Task: estimate the DFT-r2SCAN result for N solute at the Σ13 (431)/[1̄11] symmetrical tilt grain boundary of fcc Cu (preferred segregation site, areal solute density 1/0.98 nm⁻²).
Answer: shortest N-Cu distance from the solute 1.96 Å, Bader charge of the N solute -1.22 e and site volume of the N solute from Voronoi tessellation 8.1 Å3